Computed values

Rb2KAu3Bi2 [R-3m, #166], sheared by +1.5% between the [0001] and [11-20] axes | PBEsol (remark: doubtful) | hole conductivity effective mass (directional harmonic mean) 0.372 m_0